When Cr on the Hf site in m-HfO₂ (charge -2, spin 2, about C1 symmetry, nucleus: O with 3 Hf at 2.05 to 2.13 Å, 3.31 Å from the atom with the most spin) is calculated with DD-PBE0 on HSE06 geometries, the ¹⁷O Fermi contact term is -1.21 MHz, the anisotropic ¹⁷O hyperfine coupling constant b (A∥ = a + 2b) is -0.53 MHz and the Voronoi atomic spin population ρ is 0.013 electrons.
We ran DD-PBE0 on HSE06 geometries on a vacancy on the Zn sublattice in zincite (ZnO) (charge 0, spin 1, about Cs symmetry, nucleus: O with 3 Zn at 1.89 to 1.90 Å, 3.52 Å from the atom with the most spin) and found that its ¹⁷O Fermi contact term is -2.70 MHz, its anisotropic ¹⁷O hyperfine coupling constant b (A∥ = a + 2b) is -2.81 MHz, its quadrupolar coupling constant χ of oxygen-17 is 3.36 MHz and its Voronoi atomic spin population ρ is 0.038 electrons.
When Ge on Al's site next to interstitial H in alpha-Al2O3 (R-3c) (charge +1, spin 1/2, about C1 symmetry, nucleus: O with 3 Al at 1.85 to 1.99 Å and 1 Ge at 1.93 Å, 1.93 Å from the atom with the most spin) is calculated with PBEsol on HSE06 geometries (remark: this charge is never the stable one), the ¹⁷O Fermi contact term is -129 MHz, the anisotropic ¹⁷O hyperfine coupling constant b (A∥ = a + 2b) is -19.3 MHz and the Voronoi atomic spin population ρ is 0.122 electrons.
When Ag in an interstitial position in alpha-quartz SiO₂ (charge +2, spin 1/2, about C2 symmetry, nucleus: O with 2 Si at 1.57 to 1.63 Å, 4.16 Å from the atom with the most spin, mean of 2 alike) is calculated with DD-PBE0 on HSE06 geometries, the ¹⁷O Fermi contact term is -0.59 MHz, the anisotropic ¹⁷O hyperfine coupling constant b (A∥ = a + 2b) is -1.00 MHz, the quadrupolar coupling constant χ of oxygen-17 is -5.44 MHz and the Voronoi atomic spin population ρ is 0.005 electrons.